First-principles data

| Crystal | Symmetry | Case | Functional | Remark | Average outward displacement of the defect's nearest neighbors [Å] | Greatest distance moved by any host atom [Å] |
|---|---|---|---|---|---|---|
| Ge₃Si₇ | Imm2 | neutral vacant Ge site (Va_Ge) (site 1 of 2), 30-atom simulation cell | PBEsol | - | -0.391 | 0.523 |
| B₂NP | R3m | neutral vacant B site (Va_B) (next to 3 N and 1 P), 28-atom simulation cell | r²SCAN | - | 0.238 | 0.396 |
| RhTe | P63/mmc | neutral Rh vacancy, 32-atom cell | PBEsol | - | -0.018 | 0.142 |
| platinum telluride PtTe | R3̄m | neutral Te-on-Pt antisite (Te_Pt), 28-atom simulation cell | rev-vdW-DF2 | - | 0.214 | 0.366 |
| tin lead sulfide SnPb₃S₄ | Cmmm | neutral vacant S site (Va_S) (next to 4 Pb and 2 Sn), 32-atom simulation cell | PBEsol | - | -0.082 | 0.222 |
| SSeZn₂ | R3m | neutral S-on-Se antisite (S_Se), 28-atom simulation cell | r²SCAN | - | -0.085 | 0.095 |
| trisodium vanadate (Na₃VO₄) | I4̄2m | neutral vacant O site (Va_O), 32-atom supercell at +2.4% (001) epitaxial strain | PBEsol | - | 0.194 | 0.221 |
| GeN₄SiZn₂ | Pc | neutral Ge-on-Zn antisite (Ge_Zn) (site 2 of 2), 32-atom simulation cell | PBEsol | - | 0.156 | 0.390 |
| CaIrO3-type magnesium metagermanate | - | neutral vacant Mg site (Va_Mg), 30-atom simulation cell | PBEsol | - | 0.058 | 0.182 |
| AsIn₂P | P4̄m2 | neutral As-on-In antisite (As_In), 32-atom simulation cell | PBEsol | - | -0.021 | 0.058 |
| tungsten molybdenum telluride WMo₃Te₈ | P6̄m2 | neutral vacant Te site (Va_Te) (site 2 of 4), 36-atom simulation cell | rev-vdW-DF2 | - | 0.481 | 1.758 |
| indium gallium sulfide InGa₃S₆ | R3 | neutral In-on-Ga antisite (In_Ga) (site 3 of 3), 30-atom simulation cell | PBE | - | 0.106 | 0.130 |
| BiGeSb₃Te₇ | P3m1 | neutral vacant Te site (Va_Te) (site 5 of 7), 36-atom simulation cell | rev-vdW-DF2 | - | -0.067 | 0.672 |
| perovskite lanthanum scandium oxide | - | neutral vacant La site (Va_La), 40-atom simulation cell | PBEsol | - | 0.294 | 0.516 |
| GeO₈Zr₃ | Cmmm | neutral vacant Zr site (Va_Zr) (site 1 of 2), 24-atom simulation cell | PBEsol | - | 0.204 | 0.561 |
| GeSi₃ | R3̄m | neutral Si-on-Ge antisite (Si_Ge), 32-atom simulation cell | r²SCAN | - | -0.080 | 0.100 |
| As₄Be₂GeSi | I4̄ | neutral vacant As site (Va_As), 32-atom simulation cell | PBE | - | 0.061 | 0.432 |
| indium gold bismuth antimonide InAu₂BiSb₂ | R3m | neutral vacant Au site (Va_Au) (8-fold site), 24-atom simulation cell | PBE | - | -0.177 | 0.487 |
| C₂SiW | P3m1 | neutral vacant C site (Va_C) (next to 1 Si and 3 W), 36-atom simulation cell | PBEsol | - | 0.050 | 0.501 |
| iron vanadium nitride Fe₂VN₃ | P3m1 | neutral vacant vanadium site (Va_V), 24-atom simulation cell | PBEsol | doubtful | 0.103 | 0.201 |
| Rb-Bi compound Rb₂Bi₃ | Fmmm | neutral vacant Rb site (Va_Rb) (10-fold site), 30-atom simulation cell | PBE | - | 0.038 | 0.150 |
| BiSb₃SeTe₅ | Cm | neutral Te-on-Sb antisite (Te_Sb) (site 1 of 3), 30-atom simulation cell | PBE+D3(BJ) | - | 0.027 | 0.162 |
| Al-Cu compound Al₂Cu | Pmmm | neutral vacant Al site (Va_Al) (next to 8 Al and 4 Cu), 36-atom simulation cell | PBEsol | - | -0.059 | 0.223 |
| lithium tantalum niobium oxide Li₂TaNbO₆ | R3 | neutral Nb-on-Li antisite (Nb_Li) (site 1 of 2), 40-atom simulation cell | PBEsol | - | -0.008 | 0.218 |
| Zn6S2SeTe3 | P3m1 | neutral Zn vacancy (site 3 of 6), 36-atom cell | PBEsol | - | -0.064 | 0.182 |
| zirconium triselenide (ZrSe₃) | P2₁/m | neutral vacant Zr site (Va_Zr), 32-atom simulation cell | PBE+D3(BJ) | - | -0.011 | 0.465 |
| indium gallium aluminum antimonide In₃GaAl₂Sb₆ | P4̄m2 | neutral vacant In site (Va_In) (site 2 of 2), 24-atom simulation cell | PBEsol | - | -0.430 | 0.435 |
| lead zirconium titanium oxide Pb₃ZrTi₂O₉ | P4mm | neutral vacant O site (Va_O) (site 6 of 6), 30-atom simulation cell | LDA | - | 0.285 | 0.285 |
| As₄Cd₂GeSi | I4̄ | neutral vacant Ge site (Va_Ge), 32-atom simulation cell | r²SCAN | - | -0.574 | 0.658 |
| iridium tungsten oxide IrWO₅ | Amm2 | neutral vacant W site (Va_W), 28-atom simulation cell | PBE | - | 0.176 | 0.616 |
| α-LiFeO2-type lithium indate | - | neutral vacant O site (Va_O), 32-atom supercell at +1.2% (001) epitaxial strain | PBEsol | - | 0.059 | 0.291 |
| Ge₃N₈Si₃ | Imm2 | neutral vacant Si site (Va_Si) (6-fold site), 28-atom simulation cell | PBE | - | 0.392 | 0.668 |